First-principles data

PBEsol+DMFT gives NiTbSb₂ (space group P4/nmm) (remark: 4f levels left out) a calculated bandgap of 0.00 eV.

SOGGA gives Co₁₀Rh₃Ir₃ (space group C2) (remark: doubtful: it includes the strain energy of another functional's geometry) a formation enthalpy of 0.10 eV atom⁻¹.

SevenNet-l3i5 (machine-learned potential) gives HfCoSi (space group P4/nmm) a B0 of 192 GPa.

r²SCAN gives MnNa₂H₆ (space group Fm3̄m) an electron band mass of 1.45 m_e.

HSE06 predicts that BiLi₂RbCl₆ (space group R3̄) has an a-axis lattice constant of 6.671 angstrom, a lattice parameter c of 23.74 angstrom, a density of 2.837 g/cm3, an average distance from each atom to its closest neighbor of 2.637 angstrom and a shortest interatomic distance of 2.541 angstrom.

PET-OMat-S (machine-learned potential) gives GaHg₂CsTe₄ (space group I222) a formation enthalpy of -0.44 eV atom⁻¹.

rev-vdW-DF2 predicts that a (001) film of ZnRhMg (slab thickness of about 14 Å, indexed in the ordered cell, Mg atoms nearest the surface replaced with Cd) has a density of states within about 0.2 eV of the Fermi energy of 0.457 states/eV per atom.

rMS-RPBEl gives the (11-20) surface of Y2PtTe (space group R-3m) (8.2 Å film) a density of states within about 0.2 eV of the Fermi energy of 0.514 states/eV per atom.

HSE06 gives CuPd₃Ba₈ (space group R3̄m) a density of states within about 0.4 eV of the Fermi energy of 0.659 states/eV per atom.

HSE06+D3(BJ) gives a sheet of InBiSb₂Te₆ (space group Pm) (layer number N = 1) a calculated bandgap of 0.61 eV.

Experimentally, HgCu2GeS4 (high-temperature orthorhombic, Pmn21) has a band gap of 1.6 eV. HSE12s predicts that stannite HgCu₂GeS₄ has a calculated width of the largest electronic gap close to EF of 1.310 eV and a calculated gap between the highest occupied and lowest unoccupied levels of 1.310 eV.

optB88-vdW gives As replacing S (site 2 of 2) in selenium monosulfide (space group P2₁2₁2₁) (substitution level 1/16) (remark: doubtful: it includes the strain energy of another functional's geometry) an energy of substitution of 0.60 eV.